{"compound": "reaction AlH3(N(CH3)3)* → AlH3* + N(CH3)3* on Al-terminated Al3Ti(110) precovered with 3.6 N(CH3)2 per nm²", "system": "simulation cell of 1.4 nm² in the surface plane", "method": "optB88-vdW//rev-vdW-DF2", "remark": "the same calculation in rev-vdW-DF2 missed its lab check on clean surfaces' barriers; an adsorbed state may be short-lived; it may split as it lands; getting through the layer probably has a higher barrier; no saddle, as the path falls straight to the products", "barrier along the proposed path, relative to the adsorbed reactant [eV]": 0.04}
{"compound": "elementary step Ni(CO)4* → Ni(CO)3* + CO* on NiSi(111) (Ni/Si termination) precovered with 5.2 Cl per nm²", "system": "simulation cell of 1.16 nm² in the surface plane", "method": "optB88-vdW//rev-vdW-DF2", "remark": "the same calculation in rev-vdW-DF2 missed its lab check on clean surfaces' barriers; an adsorbed state may be short-lived; the barrier may be far too high, as the path may not begin at the reactant's lowest pose; the layer rearranges into a higher form than its reference, and a lower one may exist; the search may have missed a lower arrangement of the layer; the barrier may be far too high, as the top wasn't joined to the reactant; no saddle, as the path falls straight to the products", "barrier along the proposed path, relative to the adsorbed reactant [eV]": 1.01}
{"compound": "HCOOH* → COOH* + H* on Ru(10-15) with 2.4 Me-amd per nm²", "system": "1.69 nm² cell, Me-amd: N,N'-dimethylacetamidinate", "method": "r2SCAN+rVV10//rev-vdW-DF2", "remark": "the same calculation in rev-vdW-DF2 missed its lab check on clean surfaces' barriers; no saddle, as the path falls straight to the products; the top lies below the separated reactants or products", "barrier along the proposed path, relative to the adsorbed reactant [eV]": -0.02, "energy of the highest point on the proposed reaction path with respect to the isolated adsorbed products [eV]": 1.18}
{"compound": "elementary step *SiClOCH(CH3)2 → *SiOCH(CH3)2 + *Cl on the Si/Ti-terminated (131) facet of TiSi2 (C54 structure, a < b < c)", "method": "rev-vdW-DF2", "remark": "this method missed its lab check; no saddle, and the path may rise further", "barrier along the proposed path, relative to the adsorbed reactant [eV]": 0.04}